First-principles data

formula & symmetry & method & remark & result \\
\hline
K$_{3}$Y$_{2}$LuTe$_{6}$ & C2/m, #12 & r²SCAN & - & hole eff. mass (directional harmonic avg.) 0.358 m₀; frequency of the highest optical mode at Γ in the computed cell 174.8 cm-1; ΔH$_{mix}$ relative to KLuTe$_{2}$ (R$\bar{3}$m) and KYTe$_{2}$ (R$\bar{3}$m) 0.665 meV per atom \\
AgMnInTe3 & P1 & GGA-PBEsol & doubtful & hole eff. mass (directional harmonic avg.) 0.346 m₀ \\